Compound & Symmetry & System & Functional & Remark & Result & expt. \\
\hline
AgPbF8 & C2/m & - & PBE & - & net spin moment 0.0 μB per atom & - \\
rhombohedral Ti$_2$Te$_2$Se & R$\bar{3}$m & - & r2SCAN+rVV10 & - & formation energy from the elements -1.0 eV per atom & - \\
monoclinic Rb$_2$AgPtI$_6$ & P2$_1$/c & ISPIN = 1 & r2SCAN+rVV10 & - & V/N 36 Å^3/atom & - \\
cubic Pd$_7$Sb & Fm$\bar{3}$m & - & r²SCAN & - & formation energy from the elements -0.2 eV per atom & - \\
monoclinic MgTi$_2$O$_2$(AsO$_4$)$_2$ & P2$_1$/c & - & r²SCAN & - & ρ 3.80 g/cm^3; energy above the convex hull of competing phases 10 meV/atom; cohesive energy of the solid 5.40 eV per atom & - \\
C14 Laves phase TaV$_2$ & - & - & PBE & - & B$_0$ 199 GPa & TaV2 (C15, Fd-3m): bulk modulus 194 GPa (298 K) \\
monoclinic CsV$_2$F$_7$ & P2/c & - & r2SCAN+U & the magnetic order is undecided & maximum atomic magnetic moment μ$_{max}$ 1.51 Bohr magnetons; net magnetization 0.30 T; ferromagnetic stabilization energy relative to the lowest competing magnetic order 0.0 meV per magnetic atom & - \\
orthorhombic Lu$_2$AgRuO$_6$ & Pnnm & - & r²SCAN & - & ρ 8.32 g/cm^3; energy above the convex hull of competing phases 19 meV/atom; cohesive energy of the solid 5.82 eV per atom & - \\
LiVTe2 & C2/m & - & r²SCAN & - & net spin moment 0.5 μB per atom & - \\
rhombohedral BiMnSe$_2$Br & R$\bar{3}$m & - & r2SCAN+rVV10 & - & net spin moment 0.0 μB per atom & - \\
tetragonal Fe$_2$Co & I4/mcm & - & PBE & - & theoretical E$_{gap}$ 0.0 eV & - \\
SrCaHf2O6 & Pmn21 & - & r²SCAN & - & net spin moment 0.0 μB per atom & - \\
NaOsO3 & Pnma & - & PBE & - & ρ 7.81 g/cm^3; energy above the convex hull of competing phases -6 meV/atom; cohesive energy of the solid 5.03 eV per atom & - \\
monoclinic Pd$_2$(OH)F$_3$ & P2$_1$ & - & r²SCAN & - & theoretical lowest direct bandgap 1.17 eV & - \\
Li9Ge2 & P-1 & - & a learned potential, on a structure that the potential relaxed and DFT didn't & - & MLIP-relaxed volume (no DFT relaxation) 16.19 Å^3/atom; energy of formation ΔE$_f$ from a machine-learned interatomic potential at the geometry optimized with that potential rather than DFT -0.259 eV per atom; energy relative to competing phases from a machine-learning potential, on a geometry optimized with the potential but not with DFT 47 meV/atom & - \\
tetragonal TaMoO$_4$ & I4$_1$md & - & r²SCAN & - & V/N 12 Å^3/atom & - \\
hexagonal GdTa$_2$BeB$_5$ & P6$_3$/mmc & - & r²SCAN & the magnetic order is undecided & net spin moment 0.0 μB per atom & - \\
triclinic K$_2$B$_2$S$_3$O$_{13}$ & P1 & - & r²SCAN & - & V/N 15 Å^3/atom & - \\
CaZrN2 & I41/amd & - & PBE & - & ρ 4.98 g/cm^3; energy above the convex hull of competing phases 85 meV/atom; cohesive energy of the solid 6.09 eV per atom; total DOS at the Fermi energy 0.00 per eV per atom & - \\
MoNi4Pd4 & I4/mmm & - & PBE & - & net spin moment 0.0 μB per atom & - \\
trigonal Zr$_5$TaC$_3$ & P31m & - & r²SCAN & - & ρ 7.46 g/cm^3; cohesive energy of the solid 7.24 eV per atom & - \\
hexagonal BaSrFe$_2$O$_6$ & P6$_3$mc & - & r²SCAN & - & maximum atomic magnetic moment μ$_{max}$ 3.58 Bohr magnetons; net magnetization 0.00 T; ferromagnetic stabilization energy relative to the lowest competing magnetic order -41 meV per magnetic atom & - \\
orthorhombic GeBrF$_3$ & Cmc2$_1$ & - & rev-vdW-DF2 & - & formation energy from the elements -1.9 eV per atom & - \\
2H-GeI$_2$ & - & - & r²SCAN & - & ρ 4.80 g/cm^3; energy above the convex hull of competing phases -15 meV/atom; cohesive energy of the solid 2.44 eV per atom & cohesive energy 2.31 eV per atom (heats of formation) \\